DFT results

r2SCAN+rVV10 predicts that a C atom (in CCl2; bonded to 2 Cl) of reacted CCl4 (split into CCl2 (on Cu) and 2 × Cl (on Cu)) on bare Cu(111) (coverage 1.14 per nm²) (remark: other products may be lower) has a C–Cl bond length of 1.74 Å and a perpendicular height above the outermost heavy atom of the adsorbate-free substrate of 3.5 Å.